Calculated properties

Crystal; Space group; System; Functional; Remark; Average in-plane stress (tensile positive) [GPa]
sillimanite (Al2SiO5); Pnma; +3% (100) biaxial strain; GGA-PBEsol; -; 8.591
Cd5Zn2SSe6; R3m; +4.5% (10-10) biaxial strain; GGA-PBEsol; -; 3.515
Na3Cu5O4; Cm; -2.4% (001) biaxial strain; GGA-PBEsol; doubtful; -1.788
Ge5SiN8; I-4; +1% biaxial strain in (001), no Poisson relaxation; GGA-PBEsol; -; 4.365
GaAl2; P-3m1; -1.2% (0001) biaxial strain; BLYP; doubtful: the k-mesh, or the interpolation on it, may be too coarse; -1.200
SnGe7Si4; Cm; -2.25% biaxial strain in the (010) plane, other dimensions held; GGA-PBE; -; -4.215
GeBiSbTe4; C2/m; -2.4% biaxial strain in (001), no Poisson relaxation; GGA-PBEsol; -; -3.417
Ge2Ga2Te5; P-3m1; +2% biaxial strain in the (0001) plane; r2SCAN+rVV10; -; 1.799
tetragonal WO3; P4/ncc; +3.6% biaxial strain in (001), no Poisson relaxation; r2SCAN meta-GGA; -; 10.62
HfSiC2; R3m; +3% (0001) biaxial strain; GGA-PBEsol; -; 9.169
NiCu5; C2/m; -1% (001) biaxial strain; GGA-PBEsol; doubtful; -3.865
CoCuSi2; Pmn21; -2.25% biaxial strain in (100), no Poisson relaxation; GGA-PBE; doubtful; -7.794
Pt2ZnAg; P4/mmm; -3% (001) biaxial strain; GGA-PBEsol; -; -6.578
Ge4ScBi3Te10; Pm; -0.75% biaxial strain in the (001) plane; GGA-PBEsol; -; -0.838
RuCo3GeSi3; R3; -0.75% (0001) biaxial strain; GGA-PBEsol; doubtful; -2.691
OsAgS3; R3c; +2% biaxial strain in the (0001) plane; SevenNet-l3i5 (machine-learned potential); -; 3.239
orthorhombic ZnGeN2; Pna21; -2.4% biaxial strain in the (001) plane; GGA-PBE; -; -9.700
cubic perovskite CsSnI3; -; -0.8% (111) biaxial strain; GGA-PBEsol; -; -0.157
GeSi5N8; I-4; -3% (001) biaxial strain; GGA-PBE; -; -9.965
In2SbBi; P4mm; -1.2% biaxial strain in the (110) plane; DFT-LDA; -; -0.773
CaCu3Zn2; Cmmm; -3% (010) biaxial strain; GGA-PBE; doubtful; -4.508
YGaN2; P3m1; +2.4% biaxial strain in (0001), no Poisson relaxation; GGA-PBE; -; 5.568
AuIn2Sn2; Aea2; +3% (001) biaxial strain; GGA-PBEsol; -; 0.792
In5Sb3As2; I-4m2; -2.25% biaxial strain in (001), no Poisson relaxation; GGA-PBE; -; -2.295